DFT results

PBE+U predicts that MgZnO2 (P4/mmm) (remark: doubtful: it includes the strain energy of another functional's geometry) has an alloy formation enthalpy from the Fm-3m parent compounds ZnO and MgO of -4.630 meV atom⁻¹.